First-principles data

At the ωB97X-D3(BJ) level, gaseous SeH(vinyl) (name: hydrido(vinyl)selenium) shows a center–ligand internuclear distance R(Se–H) of 1.464 Å, a center–ligand internuclear distance R(Se–C) of 1.894 Å and a C–Se–H valence angle of 95 deg.

According to PBE0-D3(BJ), gaseous SeH(OEt) has a Se-H bond length (central atom to ligand) of 1.477 Å, a Se-O bond length (central atom to ligand) of 1.791 Å, a central Se atomic charge from intrinsic atomic orbitals of 0.27 e and a QTAIM atomic charge q(Se) at the central atom of 0.58 e.